Simulation summary

Compound, Space group, Method, Single-crystal elastic constant C44 [GPa], Single-crystal elastic constant C55 [GPa], Single-crystal elastic constant C66 [GPa], Single-crystal elastic constant C15 [GPa], Single-crystal elastic constant C25 [GPa], Single-crystal elastic constant C35 [GPa]
Bi3AlMo2O12, C2/c, r2SCAN meta-GGA, 41.5, 32.3, 37.2, -16.0, 1.8, 10.5